Computed values

| formula | functional | remark | permeation barrier across the sheet, referenced to the lowest-energy site [eV] |
|---|---|---|---|
| one Y atom on free-standing monolayer 1H-MoSe2 with two neighbouring empty Se columns | r2SCAN+rVV10 | not checked against measurements; the highest hop lies on one face, not in the crossing; leaving the opening costs more | 0.96 |